First-principles data

[r2SCAN on r2SCAN+rVV10 geometries] a free-standing (001) film of 6 cation layers cut from tetragonal (P42/nmc) Hf0.5Zr0.5O2, indexed on a 3.6 × 3.6 × 5.2 Å cell, Hf and Zr in alternate planes, with 1 × (3 O replaced by 2 N) on each face per 26 Å² cell (remark: not checked against measurements; the film left that phase as it relaxed, and what it became depends on the search): surface excess energy per unit area, averaged over the top and bottom surfaces and referenced to the crystal and free NH3 and H2O at 0 K = 4.708 J/m^2, ΔE vs. bulk m-phase (P21/c) and free NH3 and H2O at 0 K = 1369.0 meV per cation, reaction energy ΔE of the bare slab with NH3, giving off H2O, per 3 O removed and 2 N incorporated (ΔE < 0 favourable) = 5.249 eV, magnitude of the vacuum-level offset between the two faces = 0.00 eV
[one-shot HSE06 on r2SCAN+rVV10 orbitals and geometries] freestanding ZrO2 membrane with (001) faces and 4 cation layers, derived from the polar oIII polymorph (Pca2_1), polar c axis, 2 H2O adsorbed on each surface per 27 Å² cell, surfaces labeled by the as-cut polarization (remark: not checked against measurements; the film left that phase as it relaxed, and what it became depends on the search): surface excess energy per unit area relative to the parent crystal and gaseous H2O at 0 K, averaged over both sides = -0.126 J/m^2, excess energy over the bulk monoclinic (P21/c) polymorph and free H2O molecules at 0 K = 10.0 meV per cation
[r2SCAN+rVV10] freestanding HfO2 membrane with (001) faces and 8 cation layers, derived from the polar oIII polymorph (Pca2_1), polar c axis, 2 H2O adsorbed on each surface per 26 Å² cell, surfaces labeled by the as-cut polarization (remark: not checked against measurements; the film left that phase as it relaxed, and what it became depends on the search): surface excess energy per unit area relative to the parent crystal and gaseous H2O at 0 K, averaged over both sides = -0.113 J/m^2, excess energy over the bulk monoclinic (P21/c) polymorph and free H2O molecules at 0 K = 21.7 meV per cation